{"compound": "α-cristobalite SiO2(101) surface with 4.9 single silanol groups per nm²", "system": "band of the O-H stretch of weakly hydrogen-bonded OH bonded to Hf and Si (one mode per cell) at the reacting site after the step O-HfI3* + H2S → O-HfI2(SH)* + HI (earlier: HfI4 binds at O-H and loses I as HI), 1.6 nm² cell", "method": "r2SCAN+rVV10", "remark": "such values missed their lab check in r2SCAN+rVV10; the product may have lower forms; rough for a hydrogen-bonded group", "anharmonic wavenumber (Morse estimate) [cm-1]": 3400}